Computed values

Mn2Ga5, (100) film, about 9 Å thick, with Sn for the outermost Ga by DFT-r2SCAN => calculated band gap Eg 0.00 eV
IrSF (P3m1, #156), ultrathin sheet, 1-layer-thick film by HSE06+D3(BJ) => calculated band gap Eg 3.10 eV
magnesium nickel bromide (Mg2NiBr6) (C2/m, #12), ultrathin sheet, 1-layer-thick film by HSE06+D3 => calculated band gap Eg 3.64 eV
CsAlSe2 (C2/c), (001) surface, 5.5 Å film by rSCAN => calculated band gap Eg 3.02 eV
palladium nickel fluoride (PdNiF6) (R-3, #148), (11-20) facet, film 4.9 angstroms in thickness by DFT-HSE06 => calculated band gap Eg 3.63 eV
Fe-Pt compound FePt2 (P6_3/mmc, #194) by HSEsol => calculated band gap Eg 0.00 eV
Ti-Rh compound TiRh8, thin film exposing the (110) face, slab thickness ca. 11 Å, Miller indices {100} referred to the underlying cubic lattice by HISS => calculated band gap Eg 0.00 eV
Ti8SiGeC4S2 (Imm2, #44) by DFT-PBEsol => calculated band gap Eg 0.00 eV